With r2SCAN meta-GGA, we obtain for the (100) surface plane of NaPF6 [Fm-3m] an ionization potential (IP) of 9.84 eV.

With r2SCAN+rVV10, we obtain for the (001) surface plane of AgAuNb4Br4F24 [P-1] an ionization potential (IP) of 8.03 eV.